Task: estimate the PET-OMat-S (machine-learned potential) result for SrCaSn2Te2S2 (space group P2/m) (remark: doubtful: the cell and its end members may not have kept one structure).
Answer: energy of mixing from SrCaSn2Te4 and SrCaSn2S4 in the P2/m structure 107.2 meV/atom